When cubic TaWO6 in Fm-3m is calculated with r2SCAN, the imaginary dielectric function ε2 (interband only) at 0.5 eV is 3.1, the imaginary dielectric function ε2 (interband only) at 0.75 eV is 1.0, the imaginary dielectric function ε2 (interband only) at 1 eV is 0.60, the imaginary dielectric function ε2 (interband only) at 1.25 eV is 0.39, the imaginary dielectric function ε2 (interband only) at 1.5 eV is 0.26 and the imaginary dielectric function ε2 (interband only) at 2 eV is 0.01.

We ran r2SCAN on cubic LuIn3 in Pm-3m and found that its imaginary dielectric function ε2 (interband only) at 3 eV is 10 and its imaginary dielectric function ε2 (interband only) at 5 eV is 6.1.

When orthorhombic Y2Ni2Al in Cmmm is calculated with r2SCAN, the imaginary dielectric function ε2 (interband only) at 0.5 eV is 60, the imaginary dielectric function ε2 (interband only) at 0.75 eV is 47, the imaginary dielectric function ε2 (interband only) at 1 eV is 30, the imaginary dielectric function ε2 (interband only) at 1.25 eV is 24, the imaginary dielectric function ε2 (interband only) at 1.5 eV is 23 and the imaginary dielectric function ε2 (interband only) at 2 eV is 17.

We ran r2SCAN on monoclinic Ge3Se2S in C2/m and found that its imaginary dielectric function ε2 (interband only) at 3 eV is 21 and its imaginary dielectric function ε2 (interband only) at 5 eV is 4.1.

We ran r2SCAN on BaZnGa3 in I-4m2 and found that its imaginary dielectric function ε2 (interband only) at 3 eV is 17 and its imaginary dielectric function ε2 (interband only) at 5 eV is 5.8.

When MgAg in Pnma is calculated with r2SCAN, the imaginary dielectric function ε2 (interband only) at 3 eV is 6.9 and the imaginary dielectric function ε2 (interband only) at 5 eV is 2.3.

We ran r2SCAN on monoclinic Sc3SbPO in P2_1/m and found that its imaginary dielectric function ε2 (interband only) at 3 eV is 11 and its imaginary dielectric function ε2 (interband only) at 5 eV is 7.2.

When CaAu2Ga in Pnma is calculated with r2SCAN, the imaginary dielectric function ε2 (interband only) at 3 eV is 11 and the imaginary dielectric function ε2 (interband only) at 5 eV is 5.9.

We ran r2SCAN on tetragonal MgAl8 in I4/mmm and found that its imaginary dielectric function ε2 (interband only) at 0.5 eV is 138, its imaginary dielectric function ε2 (interband only) at 0.75 eV is 90, its imaginary dielectric function ε2 (interband only) at 1 eV is 48, its imaginary dielectric function ε2 (interband only) at 1.25 eV is 30, its imaginary dielectric function ε2 (interband only) at 1.5 eV is 31 and its imaginary dielectric function ε2 (interband only) at 2 eV is 28.

When rhombohedral Na4ZnCr3O8 in R-3m is calculated with r2SCAN+U, the imaginary dielectric function ε2 (interband only) at 0.5 eV is 1.7, the imaginary dielectric function ε2 (interband only) at 0.75 eV is 1.4, the imaginary dielectric function ε2 (interband only) at 1 eV is 0.85, the imaginary dielectric function ε2 (interband only) at 1.25 eV is 0.33, the imaginary dielectric function ε2 (interband only) at 1.5 eV is 0.52 and the imaginary dielectric function ε2 (interband only) at 2 eV is 0.32.

We ran r2SCAN on tetragonal ScZr2Cu in P4mm and found that its imaginary dielectric function ε2 (interband only) at 0.5 eV is 88, its imaginary dielectric function ε2 (interband only) at 0.75 eV is 61, its imaginary dielectric function ε2 (interband only) at 1 eV is 52, its imaginary dielectric function ε2 (interband only) at 1.25 eV is 39, its imaginary dielectric function ε2 (interband only) at 1.5 eV is 27 and its imaginary dielectric function ε2 (interband only) at 2 eV is 19.

When monoclinic LaY2Ni2 in C2/c is calculated with r2SCAN, the imaginary dielectric function ε2 (interband only) at 0.5 eV is 63, the imaginary dielectric function ε2 (interband only) at 0.75 eV is 48, the imaginary dielectric function ε2 (interband only) at 1 eV is 33, the imaginary dielectric function ε2 (interband only) at 1.25 eV is 29, the imaginary dielectric function ε2 (interband only) at 1.5 eV is 25 and the imaginary dielectric function ε2 (interband only) at 2 eV is 20.